## AlSb in F-43m, in shear on (111) along [1-10], other stresses relaxed
r²SCAN results
d(Al–Sb) of the most stretched bond at shear strain γ = 17.5%: 2.703 Å
d(Al–Sb) of the most stretched bond at shear strain γ = 21%: 2.713 Å
d(Al–Sb) of the most stretched bond at shear strain γ = 24.5%: 2.724 Å
d(Al–Sb) of the most stretched bond at shear strain γ = 28%: 2.735 Å
d(Al–Sb) of the most stretched bond at shear strain γ = 31.5%: 2.747 Å
d(Al–Sb) of the most stretched bond at shear strain γ = 35%: 2.758 Å